Simulation summary

Compound, Symmetry, Case, Method, E_surf [J/m^2]
NiAs-type VTe, P63/mmc, (10-12) surface, r2SCAN, 0.8
tetragonal Fe₃Cu₃Zn₂ intermetallic, "P4/mmm, no. 123", (104) surface plane, r2SCAN, 1.8